Calculated properties

| formula | system | method | remark | result |
|---|---|---|---|---|
| Si(100) 2×1 with both atoms of every dimer bearing one H | etch step F2(g) → F (on a further Si and a further Si) + F (on the site's own Si), with the surface's Si-Si and Si-Ge parted (the first reaction of F2 near the Si-Ge back bond of (*Ge)2(*GeH)SiH; Ge in place of three of the site's Si neighbours), 1.18 nm² cell | r2SCAN+rVV10 | this method missed its lab check on barriers; another bond may react more easily; no saddle was found | activation energy from the initial state 0.00 eV |
| low-cristobalite SiO$_2$(101) carrying 4.9 single silanol (≡Si–OH) sites per nm² | etch step (*O)SiF3 + HBr(g) → *OH + SiBrF3(g) (HBr breaking the last Si-O back bond; once the site has reacted with 2 HF), 1.63 nm² cell | rev-vdW-DF2//r2SCAN+rVV10 | r2SCAN+rVV10 missed its lab check on barriers; a higher saddle may lie on the way; the saddle covers only a later part of the step | activation energy relative to the start of the reaction path 1.30 eV; saddle-point energy relative to the separated-reactant asymptote 0.92 eV; overall E$_a$ (max. rise from any state to a later one, incl. desorption) 1.30 eV |